HISS predicts that the titanium silicide Ti3Si in Pm-3n has a calculated bandgap energy of 0.00 eV. PBEsol predicts that Ta4RuCo in I422 has a cell volume per atom of 16.0 Å^3/atom.